ZrO2 (P42/nmc), (100) surface, 9.0 Å film by PBE (remark: doubtful: it includes the strain energy of another functional's geometry) => surface energy 1.33 J/m² [observed: ZrO2 (tetragonal, P42/nmc): mean surface energy = 0.9 J/m² (nanostructure, surface enthalpy, nanocrystalline samples, area from XRD crystallite size, oxide melt solution calorimetry)]
GdPd3 (Pm-3m), (111) surface, 4.7 Å film by PBEsol (remark: doubtful) => spin polarisation in the vicinity of the Fermi level 22.27 %
W$_{4}$Ag$_{2}$YLaO$_{16}$ (C2) by PBE (remark: doubtful) => hole conductivity effective mass (directional harmonic mean) 3.171 m_e
Ag$_{2}$Y$_{3}$ (P4/mbm), (1 0 0) surface, film thickness 8.3 Å by PBE => DOS within ~0.2 eV of E$_{F}$ 1.344 states/eV per atom
VHf$_{2}$NbO$_{8}$ (C222) by PBE+U => magnetic moment per atom 0.17 μ_B/atom
Na3VO4 (I-42m), Mo substituting for V, under +2.4% of biaxial strain in the (001) plane, 1 in 4 by PBEsol => net spin magnetization integrated over the cell 1 Bohr magnetons
SiO$_{2}$ (I$\bar{4}$), (1 1 0) surface, film thickness 12.5 Å by MACE-MPA-0 (machine-learned potential) (remark: doubtful) => surface energy 1.57 J/m² [observed: SiO2 (amorphous, fused silica): mean surface energy = 0.3 J/m² (approximate, solid-vapour)]
SnGeO4 (Cmmm), Bi substituting for Ge, 1 in 4 by mBJ => calculated width of the largest electronic gap close to E$_{F}$ 1.071 eV, calculated energy gap between occupied and unoccupied states 0.000 eV